| compound | symmetry | case | method | remark | substitution energy [eV] |
|---|---|---|---|---|---|
| AuBeSb | Cmc21 | mercury on the gold site, 1 out of 8 | MACE-MPA-0 (machine-learned potential) | - | 0.9 |
| ordered Ge0.5Si0.5O2 | P-421m | tin on the germanium site, 1 out of 4 | optB88-vdW | doubtful: it includes the strain energy of another functional's geometry | 1.1 |
| Pb3SnSeTe3 | P4/mmm | bismuth on the lead site (next to 1 Se and 5 Te), 1 out of 12 | r²SCAN+rVV10 | doubtful | 0.9 |
| ordered Sc0.6In0.4N | R-3m | cadmium on the indium site, 1 out of 6 | PBE | doubtful: it includes the strain energy of another functional's geometry | 1.5 |